{"formula": "Cl1 O4 P1 Sr2", "sg": "Pbcm", "xc": "r2SCAN", "electron density of states mass [m_e]": 0.50, "effective density of conduction states at 300 K [per cm³]": 8.9e+18, "distance to the next conduction band [eV]": 0.70, "hole mass [m_e]": 4.3, "hole density of states mass [m_e]": 5.1, "effective density of valence states at 300 K [per cm³]": 2.9e+20}
{"formula": "SrPa2Se5", "sg": "I4/mcm", "xc": "HSE06", "calculated least direct gap [eV]": 0.71}
{"formula": "Co1 Cs1 Np1 Se3", "sg": "Cmcm", "xc": "r2SCAN+rVV10", "mean Bader basin volume (Cs) [Å³]": 36.9, "mean Bader basin volume (Co) [Å³]": 14.6, "mean Bader basin volume (Np) [Å³]": 20.2, "mean Bader basin volume (Se) [Å³]": 34.2}
{"formula": "Bi2 Hg1 Rb4", "sg": "R3̄m", "xc": "r2SCAN shifted to the HSE06 gap + spin-orbit coupling", "calculated onset above band gap [eV]": 0.58, "onset of direct absorption at 10 per μm [eV]": 1.67, "direct absorption at 589 nm [per μm]": 12, "efficiency of an ideal solar cell 0.5 μm thick by direct absorption [%]": 11.7}
{"formula": "Cu5 Pd4", "sg": "Immm", "xc": "r2SCAN", "mean Bader basin volume (Pd) [Å³]": 15.3, "mean Bader basin volume (Cu) [Å³]": 11.3}
{"formula": "Ni2 Rb2 Se4 U1", "sg": "P1̄", "xc": "r2SCAN+rVV10", "calculated band gap [eV]": 0.00}
{"formula": "Bi1 Na1 O12 P4", "sg": "P2₁/c", "xc": "r2SCAN", "formation energy [eV/atom]": -2.24}
{"formula": "Nb1 Ni2 Ru1", "sg": "P4/mmm", "xc": "r2SCAN", "plasma frequency [eV]": 4.15, "rms Fermi velocity [×10⁵ m/s]": 3.58, "resistivity times mean free path [×10⁻¹⁶ Ω m²]": 12.9, "lowest plasma frequency [eV]": 3.66, "highest plasma frequency [eV]": 4.99, "resistivity times mean free path along best axis [×10⁻¹⁶ Ω m²]": 8.38}
{"formula": "ScRu4Ga3", "sg": "Pmmm", "xc": "r2SCAN", "volume [Å³/atom]": 14.2}
{"formula": "perovskite LaPdO₃", "xc": "HSE06", "calculated band gap [eV]": 0.00}
{"formula": "Cu5 Pd4 Pt1", "sg": "P4/mmm", "xc": "r2SCAN", "mean interband ε2 from 800 to 2500 nm": 25}
{"formula": "Al1 Ga12 Y4", "sg": "Im3̄m", "xc": "r2SCAN", "interband ε2 (0.5 eV)": 111, "interband ε2 (0.75 eV)": 60, "interband ε2 (1 eV)": 55, "interband ε2 (1.25 eV)": 54, "interband ε2 (1.5 eV)": 49, "interband ε2 (2 eV)": 31}
{"formula": "As1 B1 O3", "sg": "P1̄", "xc": "r2SCAN+rVV10", "calculated band gap [eV]": 4.61}
{"formula": "Cr2 N1 Pt1", "sg": "Pmmn", "xc": "r2SCAN", "states at the Fermi level [per eV per atom]": 0.37}
{"formula": "CuAlS2", "sg": "P-4m2", "xc": "r2SCAN shifted to the HSE06 gap", "refractive index at long wavelengths": 2.37, "electronic permittivity": 5.61, "refractive index at 589 nm": 2.48, "birefringence at long wavelengths": 0.064, "birefringence at 589 nm": 0.075, "Abbe number": 16, "experiment": "CuAlS2 (chalcopyrite, I-42d): refractive index = 2.4"}
{"formula": "Ca1 Cr1 H6 Na1", "sg": "F4̄3m", "xc": "r2SCAN", "volume [Å³/atom]": 10.5}